Computed values

compound, space group, theory, energy above hull [meV/atom], cohesive energy [eV/atom], density [g/cm³]
C13H14Cl2N2Zn, P21/m, r2SCAN+rVV10, 150, 4.78, 1.68